Compound, Space group, Theory, Result
CaPbMn2F8, Cmmm, r2SCAN+U shifted to the HSE06 gap, refractive index for 589 nm light polarised parallel to the a-axis 1.57; real part of the refractive index for E ∥ b at 589 nm 1.57; refractive index nc at 589 nm 1.59
La3MnAlSe7, P6_3, HSE06, computed VBM–CBM gap 2.82 eV
NiPd2Sn8, P-1, r2SCAN, 3d orbital population per Ni atom (occupied states) 8.9; occupied Ni 3d band centre relative to EF -2.25 eV; 4d orbital population per Pd atom (occupied states) 9.3; occupied Pd 4d band centre relative to EF -3.71 eV; 5s orbital population per Sn atom (occupied states) 1.6; occupied Sn 5s band centre relative to EF -7.04 eV
C11H14N2O, C2/c, r2SCAN+rVV10 shifted to the HSE06 gap, RI at 589 nm (17° from the c axis) 1.55; real part of the refractive index for E ∥ b at 589 nm 1.59; principal refractive index at 589 nm (37° from a) 1.72
C30H30N6O4, P-1, r2SCAN+rVV10, effective hole mass at 8 degrees from the direction perpendicular to the a–c plane 2.9 m0; hole effective mass at 8° from the a axis 4.2 m0
KNdPdO3, C2/m, r2SCAN, bulk modulus B0 83 GPa
Yb(SeO3)F (ytterbium selenite fluoride), P-1, r2SCAN, energy separation to the next valence band of the same spin 0.13 eV
AcCmZr2O7, Imma, r2SCAN, electron mass parallel to the a-axis 0.61 m0; conduction-band effective mass along c 0.66 m0; electron effective mass along [010] 0.71 m0
TiMnCoPt, Pmmm, r2SCAN, μ_Ti -0.71 Bohr magnetons; μ_Mn 3.55 Bohr magnetons; μ_Co 1.55 Bohr magnetons; μ_Pt 0.10 Bohr magnetons
Sr2Rh2Sn, Fdd2, r2SCAN, CIE 1976 lightness 75; colour parameter a* 1; CIELAB b* 2; chroma C* 2
Rb3BaMg2Cl9, P-3m1, r2SCAN+rVV10, average QTAIM atomic volume of Rb 28.9 Å3; average QTAIM atomic volume of Ba 26.9 Å3; average QTAIM atomic volume of Mg 5.5 Å3; average QTAIM atomic volume of Cl 33.4 Å3
ScAm(BO3)2, R-3, r2SCAN shifted to the HSE06 gap, refractive index at 589 nm (E ⊥ c) 1.84; refractive index nc at 589 nm 1.78
Y6Ge2SbTe3, C2/m, r2SCAN+rVV10, g(EF) 0.20 per eV per atom
GdAuAs2, Pnma, r2SCAN, EFG Vzz (Gd) 6.13 ×10²¹ V/m²; ηQ(Gd) 0.14; size of the Gd NMR quadrupolar coupling CQ 188 MHz; highest zero-field quadrupole resonance frequency of the Gd nuclei 94.4 MHz
CaSn2S4, Pnma, r2SCAN+rVV10, computed dE_g^dir/d ln V 2.83 eV; bulk modulus of elasticity 41.7 GPa
WMo2Mn5B2, P4/mbm, r2SCAN, electronic density of states N(EF) with SO coupling 0.63 per eV per atom
Zr4NbPd3, P4/mmm, r2SCAN, EFG Vzz (Nb) 9.24 ×10²¹ V/m²; ηQ(Nb) 0.00; size of the Nb NMR quadrupolar coupling CQ 71.5 MHz; highest zero-field quadrupole resonance frequency of the Nb nuclei 11.9 MHz
LiSbAt4, C2/m, HSE06, computed Eg^dir 1.54 eV; computed E_gap with SO coupling 0.64 eV; computed smallest same-k valence-to-conduction gap with SOC 0.67 eV
Ba2Al4Ge3Si, P-4m2, r2SCAN, ε1 at 633 nm 7.9; dielectric loss factor ε″ at 633 nm wavelength 17
thiospinel CuFeCr4S8, -, r2SCAN, average QTAIM atomic volume of Cu 13.8 Å3; average QTAIM atomic volume of Fe 12.4 Å3; average QTAIM atomic volume of Cr 9.5 Å3; average QTAIM atomic volume of S 22.3 Å3
Ba2Ag2TeSe2, C2/m, r2SCAN+rVV10, energy offset between the first and second valence bands 0.01 eV
YMgAu6, C2/m, r2SCAN, ε1 at 633 nm -14; dielectric loss factor ε″ at 633 nm wavelength 12
YbSe4Br6, P-1, r2SCAN+rVV10, average QTAIM atomic volume of Yb 15.2 Å3; average QTAIM atomic volume of Se 23.7 Å3; average QTAIM atomic volume of Br 35.7 Å3
Rb2MnU2S6, C2/m, r2SCAN+rVV10, plasma frequency 0.65 eV; root-mean-square Fermi velocity 1.55 ×10⁵ m/s; ρ0 × λ 187 ×10⁻¹⁶ Ω m²; minimum unscreened plasma frequency 0.06 eV; maximum plasma energy ħω_p 1.09 eV; resistivity × MFP along the best axis 68.7 ×10⁻¹⁶ Ω m²